Simulation summary

LAK on r2SCAN geometries gives an O atom (bonded to 2 In and 1 Zn; 3.56 Å from the defect) at interstitial H (charge -1; as a hydroxyl; nearest metals Ga at 2.4 Å, Ga at 2.5 Å, Zn at 2.5 Å, Zn at 2.7 Å and In at 2.9 Å) in amorphous InGaZnO4 of low density (5.53 g/cm³) (remark: such values missed their lab check; a learned potential made the glass; metals trap two of the electrons, and in HSE06 such forms are almost never as stable as charge +1; includes a lasting rearrangement of the glass) a nuclear quadrupole coupling constant C_Q of ¹⁷O of 4.48 MHz.
r2SCAN+rVV10 gives the reaction O-SiMe2(NMe2)* + O3 → O-SiMe2(NMeCH2-OOOH)* (oxidant's insertion; following O-H* + SiMe2(NMe2)2 → O-SiMe2(NMe2)* + HNMe2; the grafted Si is bonded to one O of the surface) on α-cristobalite SiO2(101) with 4.9 single silanols per nm² (1.63 nm² cell) a TS distance between the C and O atoms that become bonded of 3.60 angstrom, a TS distance between the H and O atoms that become bonded of 1.39 angstrom, a TS bond length of the C–H bond that is cleaved of 1.23 angstrom and a lower bound on the size of the imaginary frequency along the reaction coordinate at the TS of 235 cm^-1.